crystal; space group; case; method; remark; result
tetragonal TaCoCuAl(110); P4mm; 6.0 Å film; DFT-HSE06; doubtful: it includes the strain energy of another functional's geometry; surface energy per unit area 2.0 J m⁻²
trigonal Ta3W2Mo(11-20); P3m1; 9.1 Å film; DFT-HSE06; -; workfunction 4.9 eV
PdNiSb; F-43m; (110) surface, 6.2 Å film; HISS; -; density of electronic states g(E) within roughly 0.2 eV on either side of the Fermi level 0.471 states/eV per atom
TiSiC2; R3m; (11-20) surface, 7.9 Å film; DFT-r2SCAN; doubtful: the cells may differ in a second way, such as a distortion that only some of them made, so their differences needn't come from the stated change; surface energy per unit area 2.1 J m⁻²
Mg5TiIr6; -; film with its surfaces parallel to the (001) planes, about 13 Å thick ({110} on the underlying cubic axes), with Cd for the outermost Mg; DFT-PBEsol; -; workfunction 4.3 eV
orthorhombic Ga5AlN6; Pmm2; Hg atom occupying a Ga lattice site (Hg_Ga) (site 1 of 3), 1 in 20; DD-r2SCANH; doubtful: the k-mesh, or the interpolation on it, may be too coarse; "calculated widest DOS gap near the Fermi level EF 1.942 eV; calculated occupied-unoccupied gap 0.331 eV; net spin magnetic moment per cell 1 Bohr magnetons; largest single-site spin moment (m_max) 0.334 Bohr magnetons"
tetragonal YPt3P(100); I4mm; 5.9 Å film; MS1; -; workfunction 4.2 eV
Ti3Ta3Si4; C2; Sb substituting for Si (site 3 of 3), 1 in 12; DFT-r2SCAN; -; ΔE_sub 2.1 eV
triclinic Ni2B2ClF9; P1; close pair; HISS; "not the ground state; doubtful: it includes the strain energy of another functional's geometry"; pair interaction energy E_int (negative values indicate attraction) 0.919 eV
rhombohedral titanium(IV) telluride; R-3m; atomically thin sheet, 1 layer; rVV10; -; density of electronic states g(E) within roughly 0.2 eV on either side of the Fermi level 0.502 states/eV per atom
orthorhombic RaBiO2I; Cmcm; -; MN12-SX; -; "calculated widest DOS gap near the Fermi level EF 3.930 eV; calculated occupied-unoccupied gap 3.930 eV"
tetragonal MgAu7Al2(110); I4/mmm; 8.5 Å film; vdW-DF3-opt1; -; workfunction 4.8 eV
CaAl2O4; P21/m; Cr substituting for Al (site 2 of 2), 1 in 8; DFT-HSE06; -; "calculated widest DOS gap near the Fermi level EF 5.569 eV; calculated occupied-unoccupied gap 5.569 eV; net spin magnetic moment per cell 3 Bohr magnetons; largest single-site spin moment (m_max) 2.531 Bohr magnetons"
rhombohedral ordered CdS0.875Se0.125; R3m; -; DFT-r2SCAN; -; "unit-cell edge length a 4.178 Å; lattice parameter c 81.92 Å"
triclinic SnPbCd2Br4I4; P-1; -; r2SCAN+rVV10+SOC; -; harmonic average of the effective mass of holes over crystal directions 1.133 mₑ
USi2; I41/amd; (100) surface, 5.8 Å film; BEEF-vdW; -; surface energy per unit area 1.8 J m⁻²
MoP2; Cmc21; -; optB86b-vdW; -; density of electronic states g(E) within roughly 0.4 eV on either side of the Fermi level 0.186 states/eV per atom
cubic AuZn; P213; neutral Au vacancy (V_Au), 32-atom cell, Zn-rich; vdW-DF3-opt1; doubtful: it includes the strain energy of another functional's geometry; formation energy E_f 0.6 eV
trigonal Pt2AgS3; P-3m1; neutral S-on-Pt antisite (S_Pt) (6-fold site), 36-atom cell, from the pure elements; DFT-r2SCAN; -; formation energy E_f 2.3 eV
rhombohedral Ti3W4(0001); R-3m; 19.0 Å film; BEEF-vdW; -; surface energy per unit area 3.2 J m⁻²
Ir7Rh2; P-31m; (11-20) surface, 7.0 Å film; PET-MAD-S 1.6 (machine-learned potential); -; surface energy per unit area 2.8 J m⁻²
monoclinic Zn3Al3As2PS3; Cm; -; DFT-r2SCAN; -; "Voigt–Reuss–Hill shear modulus 41.72 GPa; Young's modulus (Voigt–Reuss–Hill average) 106.2 GPa; maximum phonon frequency at Γ (simulation cell) 449.1 1/cm; νH 0.272; vL (polycrystal) 6.016 km/s; aggregate shear-wave velocity VS 3.365 km/s"
tetragonal TiRh2Sn; I4/mmm; neutral Rh vacancy (V_Rh), 32-atom cell, from the pure elements; r2SCAN+SOC; -; formation energy E_f 1.6 eV
hexagonal SrIrO3; P63mc; -; DFT-PBEsol; -; "589 nm reflectivity 13.24 %; real part of the complex refractive index at 589 nm 2.143; optical constant k at λ = 589 nm 0.039; real part of the complex refractive index at 193 nm 1.841; optical constant k at λ = 193 nm 1.468"
monoclinic BaH2O7Cl2; C2/c; Se atom occupying a Cl lattice site (Se_Cl), 1 in 4; PBEsol+D3(BJ); -; "net spin magnetic moment per cell 1 Bohr magnetons; largest single-site spin moment (m_max) 0.145 Bohr magnetons"
Ru3Pd3Al2Ga4; C2/m; -; DFT-PBEsol; -; ΔEf -0.6 eV/atom
TaV2 Laves phase; Fd-3m; In atom occupying a vanadium lattice site (In_V), 1 in 16; r2SCAN+SOC; -; density of electronic states g(E) within roughly 0.4 eV on either side of the Fermi level 0.915 states/eV per atom
Zr3GaO; Cmcm; neutral Ga vacancy, 30-atom cell, from the pure elements; DFT-HSE06; doubtful: it includes the strain energy of another functional's geometry; formation energy E_f 3.2 eV
hexagonal ordered GaTe0.5S0.5; P63mc; atomically thin sheet, 2 layers; HISS+SOC; -; calculated bandgap energy 1.2 eV
tetragonal Cr12Ga2Sn; I4/m; -; DFT-HSE06; -; mean atomic volume 12 Å³/atom
In6GaBi2; -; film with its surfaces parallel to the (001) planes, about 8 Å thick (on the ordered crystal's own axes); N12-SX; -; density of electronic states g(E) within roughly 0.2 eV on either side of the Fermi level 0.401 states/eV per atom
rhombohedral LiTbSe2; R-3m; -; DFT-r2SCAN; -; magnetization M 1.5 μB per atom